Relaxed structures from a DFT study of these cases:
- an O vacancy with added NH near the interface of amorphous HfO2 on amorphous Al2O3
- an O vacancy near the interface of amorphous HfO2 on amorphous Al2O3

They can include metastable forms and reference structures, such as a clean host or a free molecule. Learned potentials proposed many of the starting structures, and made any amorphous part.

A periodic cell (Al52HHf40NO157, charge +3, net moment 1 μB), relaxed in r2SCAN:
251
Lattice="11 0 0 0 11 0 0 0 23.3476" pbc="T T T"
Al 3.319 7.147 0.039
O 0.758 4.508 0.148
Hf 0.071 6.552 0.207
Hf 1.183 9.486 0.372
Hf 4.696 2.308 0.459
O 9.68 3.096 0.532
O 2.426 0.156 0.557
O 3.77 5.439 0.553
O 7.112 7.249 0.649
Hf 8.183 1.85 0.825
Hf 4.537 9.983 0.952
O 10.093 8.227 1.147
Hf 8.11 8.92 1.091
O 1.715 7.581 1.248
O 4.433 7.797 1.347
O 8.572 10.965 1.467
O 7.539 4.98 1.58
O 0.972 1.912 1.675
Hf 5.434 5.81 1.795
O 6.318 9.78 1.817
O 4.462 1.141 2.026
O 5.114 3.755 1.972
Hf 0.108 3.754 2.112
O 10.297 5.722 2.07
O 0.917 9.79 2.404
Hf 2.348 0.673 2.723
O 7.155 1.774 2.715
O 3.489 9.916 2.66
O 1.736 4.343 2.967
Hf 3.028 7.973 3.093
Hf 10.838 8.073 3.095
O 8.462 8.991 3.161
Hf 8.477 5.258 3.328
Hf 7.374 10.833 3.328
O 4.08 6.277 3.419
O 9.57 3.474 3.497
O 6.674 6.491 3.474
Hf 5.278 2.595 3.667
O 1.394 6.977 3.756
O 3.45 1.777 4.1
O 9.505 6.933 4.211
O 7.086 3.972 4.301
O 8.964 0.455 4.447
O 1.244 0.784 4.405
Hf 2.569 5.158 4.514
O 4.461 4.181 4.587
Hf 7.561 7.951 4.736
Hf 8.399 2.424 4.923
O 10.883 8.976 4.945
O 6.487 9.76 4.856
O 3.285 8.477 4.999
O 6.435 1.58 5.205
Hf 5.746 5.58 5.369
Hf 10.756 10.959 5.373
O 1.871 3.502 5.514
O 7.832 5.993 5.633
O 5.847 7.566 5.867
Hf 2.595 1.533 5.99
O 4.183 0.201 6.069
O 10.286 1.941 6.069
Hf 4.69 9.248 6.08
O 10.144 5.091 6.15
O 1.391 6.048 6.169
Hf 10.494 7.152 6.162
O 8.673 8.505 6.311
O 3.943 5.763 6.571
O 4.22 2.688 6.749
O 8.227 3.108 6.815
O 1.421 10.902 6.775
Hf 0.813 4.147 7.044
Hf 5.627 1.267 7.215
O 6.285 4.852 7.215
Hf 8.375 5.022 7.288
O 9.898 10.595 7.354
O 0.853 8.109 7.469
O 7.718 0.832 7.581
Hf 7.894 9.847 7.551
Hf 2.587 6.949 7.697
O 5.875 10.142 7.73
O 1.578 2.348 7.792
O 3.736 8.66 7.91
Hf 9.494 1.732 7.955
Hf 4.55 4.206 8.015
O 9.49 6.753 8.016
Hf 0.647 9.95 8.313
O 10.186 3.812 8.356
O 2.207 4.988 8.355
O 3.869 0.813 8.599
O 5.871 2.678 8.85
O 10.997 0.771 9.355
O 8.411 9.348 9.374
O 8.081 5.314 9.518
O 4.611 5.662 9.535
Hf 4.298 10.066 9.466
Hf 2.155 1.577 9.583
O 3.497 3.198 9.613
O 2.093 10.37 9.712
O 8.977 2.201 9.899
O 2.515 6.996 9.868
Hf 9.465 7.532 9.876
O 0.08 8.648 9.991
O 5.801 8.583 10.009
Hf 9.791 4.045 10.303
O 5.826 0.13 10.432
Hf 2.772 4.935 10.434
O 1.021 3.879 10.538
N 7.634 4.658 10.608
H 6.622 4.821 10.698
Hf 5.232 2.2 10.753
Hf 4.527 7.298 10.759
O 10.261 5.997 10.96
Hf 7.199 9.764 11.067
O 3.548 1.222 11.207
O 3.553 9.037 11.224
Hf 10.131 0.978 11.272
O 8.27 7.875 11.45
Hf 1.469 9.088 11.459
O 1.162 1.528 11.636
O 4.635 3.965 11.693
O 8.25 0.348 11.75
O 10.111 2.971 12
O 5.915 6.594 12.132
O 10.901 10.206 12.094
Al 0.864 3.282 12.227
O 3.335 6.074 12.194
O 6.365 2.067 12.563
Al 2.652 1.235 12.749
Al 10.603 6.212 12.683
Al 5.036 5.215 12.849
O 0.925 7.497 12.75
Al 7.366 7.331 12.922
O 6.811 9.146 12.973
O 0.697 4.889 13.09
O 2.042 10.449 13.218
Al 7.999 1.414 13.252
O 2.215 2.972 13.357
O 8.881 6.075 13.351
O 9.805 0.917 13.58
Al 2.403 6.771 13.585
O 4.128 0.711 13.699
O 6.455 4.556 13.883
Al 0.238 10.762 13.878
O 3.4 8.188 14.046
Al 5.551 1.622 14.101
O 8.56 2.904 14.191
Al 8.177 4.605 14.189
Al 3.522 10.045 14.292
O 6.95 0.544 14.482
O 4.451 5.742 14.495
Al 6.767 9.784 14.632
Al 1.509 4.14 14.702
O 6.723 7.3 14.719
O 0.823 1.245 14.887
Al 10.156 2.198 14.89
Al 4.826 7.543 15.008
O 1.961 5.893 15.08
O 5.113 9.486 15.229
O 10.718 9.69 15.178
O 10.783 3.881 15.31
Al 5.422 4.523 15.343
O 5.215 2.74 15.493
O 8.121 9.241 15.638
O 3.026 10.819 15.813
O 8.348 5.228 15.866
Al 8.116 7.404 15.946
O 2.363 3.226 15.998
Al 2.152 1.369 16.053
O 9.912 7.122 16.118
O 9.554 1.269 16.269
Al 10.211 5.236 16.45
Al 9.242 10.46 16.377
Al 0.008 8.5 16.479
O 4.243 7.278 16.655
Al 2.284 6.306 16.835
O 5.848 4.928 17
O 1.58 7.967 17.14
Al 4.264 10.317 17.064
Al 5.506 2.327 17.27
O 0.696 5.56 17.347
O 7.223 2.878 17.429
Al 7.63 4.705 17.447
O 5.335 0.65 17.521
O 7.308 7.17 17.516
O 7.99 0.023 17.644
Al 8.509 1.697 17.602
O 10.306 9.729 17.615
O 2.509 1.562 17.75
Al 2.531 3.397 17.799
Al 5.546 7.582 17.821
O 3.17 5.176 17.917
O 9.55 4.425 17.951
O 5.453 9.292 17.977
O 2.904 10.088 18.238
O 4.394 3.16 18.456
Al 4.865 4.97 18.539
Al 2.063 8.671 18.707
Al 6.735 10.333 18.655
O 1.14 3.552 18.928
Al 0.159 5.063 19.031
O 9.143 2.086 19.168
O 7.614 5.17 19.169
O 5.273 6.589 19.214
Al 10.652 10.402 19.231
Al 2.65 0.527 19.283
Al 7.964 7.042 19.318
O 0.818 0.665 19.529
O 9.685 6.959 19.512
O 7.532 8.917 19.498
Al 8.814 3.869 19.646
O 0.638 9.021 19.68
O 1.091 6.284 19.973
O 3.028 7.941 19.961
O 6.673 0.46 20.123
Al 0.952 2.328 20.197
O 2.71 2.011 20.31
O 5.335 4.447 20.316
Al 3.947 3.215 20.44
O 9.425 10.79 20.405
Al 10.975 7.592 20.462
Al 8.254 1.287 20.554
O 10.286 4.252 20.556
O 3.759 10.665 20.565
Al 2.668 6.331 20.796
O 7.836 3.059 20.904
Al 5.713 6.117 21.018
O 7.241 7.035 21.05
O 2.953 4.55 21.134
Al 7.212 8.787 21.223
Al 3.95 8.908 21.167
Al 5.264 0.335 21.286
O 5.048 2.267 21.466
O 5.622 9.402 21.617
Al 6.377 3.506 21.679
O 4.304 6.982 21.738
O 0.457 2.41 21.917
O 0.088 8.109 22.174
Al 9.549 10.641 22.151
O 8.494 1.033 22.333
Al 10.379 3.866 22.357
O 8.392 9.319 22.444
O 6.376 5.12 22.454
O 1.942 6.36 22.458
O 9.457 5.546 22.729
O 3.097 8.955 22.822
Al 2.513 4.56 22.918
O 0.09 10.957 22.91
O 5.186 0.423 23.064
O 2.819 2.796 23.247
Al 1.339 1.536 23.276
O 6.634 2.736 23.334
Al 7.795 5.754 23.314

A periodic cell (Al52HHf40NO157, net moment 2 μB), relaxed in r2SCAN:
251
Lattice="11 0 0 0 11 0 0 0 23.3476" pbc="T T T"
Al 3.322 7.145 0.024
O 0.746 4.507 0.152
Hf 0.057 6.554 0.225
Hf 1.188 9.483 0.342
Hf 4.688 2.28 0.447
O 2.405 0.16 0.547
O 9.654 3.087 0.509
O 3.761 5.436 0.54
O 7.133 7.255 0.645
Hf 8.168 1.829 0.78
Hf 8.079 8.945 1.028
Hf 4.51 9.98 0.974
O 10.075 8.25 1.126
O 1.74 7.59 1.188
O 4.421 7.81 1.347
O 8.598 10.985 1.48
O 7.468 4.973 1.599
O 0.959 1.933 1.67
O 6.327 9.816 1.756
Hf 5.353 5.816 1.87
O 4.406 1.133 2.018
O 5.059 3.748 1.974
O 10.188 5.668 2.031
Hf 0.046 3.77 2.143
O 0.883 9.836 2.368
O 7.06 1.76 2.642
Hf 2.319 0.711 2.743
O 3.436 9.929 2.664
O 1.636 4.412 3.022
Hf 2.876 8.006 3.092
Hf 10.643 8.299 3.139
O 8.44 9.011 3.142
Hf 8.422 5.278 3.338
Hf 7.387 10.869 3.323
O 3.894 6.294 3.359
O 9.524 3.492 3.541
O 6.585 6.465 3.502
Hf 5.263 2.627 3.679
O 1.166 7.152 3.742
O 3.425 1.852 4.108
O 9.404 6.973 4.214
O 7.06 3.991 4.346
O 1.201 0.869 4.417
O 8.908 0.552 4.519
O 4.471 4.241 4.603
Hf 2.554 5.154 4.578
Hf 7.439 7.956 4.742
O 6.309 9.755 4.672
O 3.181 8.528 4.99
O 10.76 9.148 4.979
Hf 8.344 2.518 5.06
O 6.408 1.624 5.243
Hf 10.72 0.11 5.479
O 1.814 3.538 5.544
Hf 5.706 5.563 5.614
O 7.721 6.066 5.754
O 5.686 7.579 5.839
Hf 4.616 9.33 6.021
O 4.148 0.303 6.066
Hf 2.575 1.645 6.052
O 10.071 5.15 6.139
O 1.383 6.092 6.109
Hf 10.57 7.22 6.103
O 10.23 2.077 6.212
O 8.507 8.676 6.234
O 3.826 5.672 6.669
O 1.386 0.055 6.807
O 4.224 2.835 6.907
O 8.094 3.225 6.905
Hf 0.638 4.196 7.051
Hf 5.592 1.324 7.268
O 0.918 8.227 7.393
O 9.875 10.672 7.403
O 6.255 5.017 7.51
Hf 8.392 5.153 7.474
Hf 7.902 9.931 7.603
O 5.862 10.18 7.643
O 7.678 0.933 7.72
Hf 2.591 6.969 7.75
O 1.592 2.491 7.829
O 9.553 6.978 7.849
O 3.704 8.73 7.882
Hf 9.427 1.871 8.123
O 10.043 3.865 8.407
Hf 4.605 4.199 8.38
Hf 0.648 10 8.366
O 1.438 5.394 8.505
O 3.872 0.855 8.597
O 5.818 2.649 8.959
O 10.967 0.882 9.344
O 4.035 6.014 9.262
O 8.398 9.335 9.371
Hf 4.319 10.044 9.446
Hf 2.259 1.72 9.592
O 8.332 5.532 9.555
O 2.127 10.411 9.713
O 3.063 3.638 9.78
Hf 9.436 7.448 9.828
O 5.766 8.527 10.006
O 10.963 8.819 9.962
O 2.208 7.352 10.083
O 8.938 2.308 10.183
O 5.957 0.075 10.331
Hf 1.957 5.297 10.449
Hf 9.514 4.236 10.506
O 0.558 3.74 10.678
Hf 4.451 7.258 10.82
O 10.62 6.142 10.867
Hf 5.636 2.109 10.964
Hf 7.235 9.685 11.068
O 3.788 1.444 11.194
O 3.624 9.074 11.217
Hf 10.256 0.893 11.287
O 5.407 4.032 11.322
O 8.207 7.803 11.347
Hf 1.498 8.975 11.402
O 1.372 1.476 11.491
O 8.419 0.198 11.899
O 3.323 5.868 12.068
O 5.892 6.627 12.177
O 10.941 10.228 12.169
Al 0.886 3.12 12.321
N 9.19 4.644 12.579
Al 2.786 1.109 12.661
Al 5.229 5.056 12.734
Al 10.493 6.138 12.748
O 0.969 7.414 12.693
O 6.519 1.789 12.772
O 10.417 2.242 12.804
Al 7.391 7.378 12.912
O 0.922 4.874 13.013
O 6.825 9.142 12.97
O 2.149 10.363 13.097
H 3.958 3.469 13.254
O 2.307 2.823 13.388
Al 8.079 0.949 13.549
Al 2.372 6.598 13.505
O 4.2 0.551 13.651
O 8.977 6.889 13.689
O 6.546 4.4 13.891
O 3.422 8.025 13.922
Al 0.335 10.492 13.958
Al 8.267 4.16 14.116
Al 5.597 1.381 14.243
Al 3.512 9.902 14.246
O 9.571 0.144 14.392
O 8.519 2.466 14.45
O 4.525 5.596 14.391
O 6.872 0.238 14.711
Al 1.581 4.071 14.705
O 6.639 7.375 14.728
Al 6.759 9.443 14.743
O 0.88 1.058 14.823
Al 10.257 1.999 14.871
Al 4.78 7.372 14.924
O 0.419 9.134 14.974
O 2.055 5.791 15.085
O 10.851 3.782 15.214
O 5.027 9.341 15.248
Al 5.444 4.363 15.279
O 5.266 2.58 15.556
Al 8.361 7.206 15.605
O 8.265 9.08 15.645
O 8.449 5.064 15.714
O 3.079 10.766 15.775
Al 2.166 1.267 16.029
O 2.394 3.122 15.991
O 10.049 6.939 16.216
Al 9.223 10.56 16.207
Al 10.299 5.1 16.403
Al 0.116 8.351 16.445
O 9.893 1.376 16.52
O 4.242 7.102 16.595
Al 2.379 6.203 16.836
O 5.849 4.842 16.936
Al 4.319 10.184 16.979
O 1.64 7.799 17.227
Al 5.6 2.227 17.326
O 0.81 5.351 17.314
Al 7.66 4.818 17.373
O 7.429 6.918 17.361
O 10.394 9.757 17.384
O 8.034 0.088 17.541
O 7.283 2.874 17.485
O 5.382 0.527 17.574
Al 8.641 1.76 17.613
O 2.527 1.485 17.736
Al 5.653 7.428 17.65
Al 2.521 3.32 17.79
O 5.562 9.15 17.814
O 9.576 4.422 17.944
O 3.214 5.061 17.962
O 2.979 9.999 18.206
O 4.453 3.056 18.478
Al 4.921 4.883 18.512
Al 6.745 10.33 18.503
Al 2.097 8.61 18.698
O 1.144 3.46 18.958
Al 0.183 4.986 19.004
O 5.324 6.544 19.122
Al 10.647 10.359 19.069
Al 2.688 0.453 19.243
O 9.217 2.082 19.22
O 7.609 5.137 19.157
Al 7.994 7.01 19.222
O 7.578 8.904 19.356
O 0.85 0.567 19.507
O 9.694 6.942 19.499
Al 8.799 3.859 19.627
O 0.612 8.973 19.581
O 1.099 6.231 19.948
O 3.019 7.906 19.99
O 6.7 0.409 20.073
Al 0.96 2.218 20.189
O 2.722 1.936 20.306
O 5.314 4.433 20.309
O 9.446 10.744 20.314
Al 3.94 3.169 20.413
Al 10.991 7.557 20.426
Al 8.257 1.262 20.513
O 3.784 10.617 20.534
O 10.256 4.268 20.56
Al 2.672 6.282 20.78
O 7.804 3.019 20.867
Al 5.752 6.116 20.952
O 7.25 7.064 20.956
O 2.948 4.503 21.136
Al 7.254 8.807 21.09
Al 5.286 0.296 21.249
Al 3.989 8.868 21.152
O 5.054 2.235 21.442
O 5.666 9.387 21.547
Al 6.364 3.501 21.645
O 4.336 6.956 21.717
O 0.457 2.397 21.905
O 0.099 8.091 22.146
Al 9.581 10.608 22.056
O 8.515 0.996 22.29
Al 10.376 3.873 22.34
O 6.435 5.122 22.383
O 1.945 6.341 22.438
O 8.396 9.315 22.38
O 9.446 5.553 22.738
O 3.124 8.958 22.799
Al 2.503 4.553 22.911
O 0.09 10.939 22.866
O 5.16 0.392 23.038
O 2.815 2.79 23.249
Al 1.334 1.544 23.276
O 6.614 2.735 23.31
Al 7.783 5.733 23.344

A periodic cell (Al52HHf40NO157), relaxed in r2SCAN:
251
Lattice="11 0 0 0 11 0 0 0 23.3476" pbc="T T T"
Al 7.777 5.752 0.001
Al 3.31 7.174 0.021
O 0.748 4.535 0.15
Hf 0.049 6.581 0.217
Hf 1.186 9.52 0.347
Hf 4.684 2.316 0.446
O 2.406 0.193 0.539
O 9.663 3.104 0.517
O 3.754 5.463 0.53
O 7.132 7.274 0.651
Hf 8.17 1.855 0.794
Hf 4.522 10.006 0.963
O 10.073 8.271 1.12
Hf 8.079 8.97 1.05
O 1.732 7.616 1.184
O 4.424 7.833 1.332
O 8.602 0.004 1.484
O 7.481 4.976 1.592
O 0.98 1.961 1.681
O 6.327 9.842 1.776
Hf 5.36 5.837 1.855
O 4.407 1.161 2.009
O 5.062 3.774 1.973
O 10.203 5.693 2.024
Hf 0.076 3.8 2.148
O 0.876 9.864 2.365
O 7.069 1.774 2.629
O 3.432 9.946 2.634
Hf 2.345 0.735 2.745
O 1.651 4.428 3.047
Hf 2.895 8.012 3.069
Hf 10.664 8.3 3.124
O 8.453 9.027 3.146
Hf 8.429 5.272 3.333
O 3.911 6.296 3.334
Hf 7.403 10.893 3.351
O 9.55 3.496 3.531
O 6.599 6.465 3.492
Hf 5.3 2.641 3.669
O 1.192 7.171 3.741
O 3.489 1.831 4.132
O 9.413 6.967 4.194
O 7.091 3.972 4.342
O 1.256 0.874 4.436
O 8.967 0.559 4.5
O 4.504 4.233 4.625
Hf 2.603 5.18 4.603
Hf 7.454 7.945 4.723
O 6.343 9.752 4.689
O 3.215 8.571 4.943
O 10.776 9.145 4.96
Hf 8.388 2.516 5.053
O 6.46 1.576 5.186
Hf 10.77 0.093 5.47
O 1.909 3.521 5.549
Hf 5.695 5.558 5.663
O 7.73 6.057 5.755
O 5.745 7.588 5.851
Hf 4.644 9.291 6.02
O 4.198 0.28 6.091
Hf 2.637 1.631 6.069
O 10.059 5.1 6.101
O 1.338 6.041 6.085
Hf 10.562 7.19 6.069
O 10.297 2.077 6.203
O 8.558 8.626 6.216
O 3.811 5.866 6.499
O 1.451 0.018 6.803
O 8.103 3.185 6.907
O 4.344 2.825 7.042
Hf 0.652 4.131 6.995
Hf 5.665 1.253 7.219
O 0.946 8.203 7.324
Hf 8.418 5.133 7.44
O 9.935 10.612 7.395
O 6.265 5.008 7.546
O 7.756 0.842 7.592
Hf 7.953 9.849 7.6
Hf 2.557 6.93 7.724
O 5.915 10.104 7.675
O 1.633 2.435 7.816
O 9.621 6.952 7.844
O 3.73 8.673 7.857
Hf 9.472 1.8 8.095
Hf 0.715 9.945 8.344
O 10.055 3.824 8.365
O 1.502 5.278 8.441
O 3.953 0.753 8.663
Hf 4.866 4.034 8.659
O 6.028 2.39 8.959
O 0.062 0.806 9.308
O 4.117 5.913 9.326
O 8.433 9.28 9.397
Hf 4.362 9.881 9.428
O 8.38 5.553 9.506
Hf 2.299 1.629 9.565
O 3.14 3.53 9.749
O 2.195 10.313 9.733
Hf 9.475 7.424 9.842
O 2.127 7.27 9.925
O 0.005 8.768 9.951
O 9.056 2.214 10.103
O 5.873 8.426 10.059
Hf 9.602 4.215 10.394
Hf 2.104 5.232 10.372
O 5.962 10.94 10.41
O 0.637 3.754 10.659
Hf 5.655 1.878 10.918
O 5.62 3.974 10.864
Hf 4.641 7.061 10.905
O 10.532 6.079 10.984
Hf 7.312 9.609 11.124
Hf 10.301 0.811 11.248
O 3.79 1.448 11.226
O 3.683 8.862 11.19
Hf 1.574 8.884 11.37
O 1.378 1.444 11.457
O 8.434 7.868 11.507
O 8.393 0.227 11.914
O 3.258 5.922 12.001
H 8.281 3.164 12.12
N 8.382 4.177 12.119
Al 6.567 4.683 12.139
O 6.247 6.432 12.062
O 10.97 10.158 12.165
Al 0.86 3.075 12.297
Al 2.777 1.162 12.688
O 6.501 1.96 12.747
O 10.398 2.154 12.748
O 1.15 7.383 12.743
Al 10.741 6.243 12.773
Al 7.558 7.302 13.004
O 6.865 9.058 13.02
O 0.67 4.741 13.059
O 2.186 10.398 13.106
O 2.262 2.844 13.37
Al 8.148 1.071 13.54
O 4.246 0.603 13.643
O 9.075 6.302 13.56
Al 2.733 6.58 13.607
O 6.597 4.503 13.927
Al 0.356 10.511 13.941
O 3.559 8.145 13.953
Al 8.401 4.397 14.097
Al 5.607 1.492 14.231
Al 3.568 9.972 14.249
O 9.56 0.203 14.407
O 8.561 2.614 14.424
O 4.388 5.803 14.479
O 6.9 0.349 14.637
Al 1.497 4.08 14.668
Al 6.807 9.569 14.73
O 0.855 1.073 14.848
O 6.76 7.325 14.772
Al 10.241 2.042 14.909
Al 4.868 7.472 15.022
O 0.333 9.148 14.953
O 1.952 5.815 15.055
Al 5.372 4.543 15.176
O 10.771 3.825 15.262
O 5.131 9.418 15.321
O 5.213 2.721 15.475
O 8.251 9.156 15.683
O 8.41 5.132 15.827
O 3.097 10.813 15.765
Al 8.21 7.322 15.947
Al 2.154 1.303 16.029
O 2.319 3.155 15.981
Al 9.239 10.628 16.225
O 9.948 7.027 16.282
Al 10.23 5.153 16.449
O 9.864 1.417 16.545
Al 0.078 8.402 16.45
O 4.239 7.267 16.675
Al 2.296 6.235 16.806
O 5.826 4.884 16.907
Al 4.313 10.271 17.011
Al 5.534 2.329 17.248
O 1.605 7.848 17.207
O 0.744 5.425 17.325
Al 7.604 4.698 17.384
O 10.394 9.818 17.394
O 5.367 0.634 17.5
O 7.243 2.877 17.465
O 7.307 7.118 17.493
O 8.022 0.114 17.559
Al 8.61 1.784 17.641
O 2.52 1.527 17.732
Al 2.504 3.362 17.77
Al 5.554 7.575 17.802
O 3.179 5.115 17.895
O 9.577 4.404 17.986
O 5.488 9.284 17.989
O 2.932 10.057 18.197
O 4.412 3.126 18.451
Al 4.878 4.946 18.476
Al 6.764 10.389 18.573
Al 2.076 8.652 18.684
O 1.151 3.508 18.957
Al 0.174 5.018 19.018
O 7.594 5.169 19.123
Al 10.64 10.411 19.087
Al 2.671 0.5 19.246
O 9.179 2.121 19.237
O 5.24 6.571 19.18
Al 7.969 7.045 19.264
O 7.588 8.964 19.423
O 0.839 0.622 19.514
O 9.671 6.959 19.519
O 0.59 9.008 19.575
Al 8.806 3.907 19.653
O 1.091 6.276 19.939
O 3 7.962 19.986
O 6.687 0.48 20.089
Al 0.964 2.272 20.198
O 2.722 1.981 20.304
O 5.329 4.449 20.297
O 9.442 10.795 20.33
Al 3.943 3.212 20.402
Al 10.977 7.594 20.426
Al 8.252 1.311 20.546
O 3.774 10.662 20.531
O 10.272 4.297 20.574
Al 2.662 6.333 20.777
O 7.827 3.083 20.912
Al 5.71 6.129 20.976
O 7.211 7.079 20.966
O 2.953 4.551 21.118
Al 7.231 8.824 21.138
Al 3.968 8.917 21.153
Al 5.271 0.343 21.256
O 5.045 2.273 21.444
O 5.646 9.425 21.566
Al 6.359 3.532 21.657
O 4.31 6.996 21.721
O 0.459 2.426 21.911
O 0.086 8.124 22.141
Al 9.571 10.632 22.07
O 8.501 1.016 22.307
Al 10.373 3.895 22.356
O 6.4 5.152 22.409
O 1.932 6.373 22.431
O 8.389 9.336 22.398
O 9.436 5.574 22.734
O 3.112 8.991 22.798
Al 2.5 4.586 22.898
O 0.083 10.969 22.872
O 5.162 0.43 23.04
O 2.814 2.825 23.236
Al 1.337 1.576 23.282
O 6.614 2.757 23.313
